{"formula": "SrPtGa₄Si₂", "sg": "R3̄m, rhombohedral", "xc": "r2SCAN+rVV10", "formation energy per atom [eV atom⁻¹]": -0.41}
{"formula": "K₃PtH₆", "sg": "P3̄m1, trigonal", "xc": "r2SCAN", "formation energy per atom [eV atom⁻¹]": -0.41}